Calculated properties

Crystal, Space group, Theory, Remark, "E_mix (ref. Nb2As3P and Ta2As3P, both C2/m) [meV per atom]"
monoclinic As3 Nb1 P1 Ta1, "Cm, No. 8", HSE06, doubtful: it includes the strain energy of another functional's geometry, -0.448
monoclinic As6 Nb3 P2 Ta1, "Cm, No. 8", r2SCAN, doubtful: it includes the strain energy of another functional's geometry, 2.812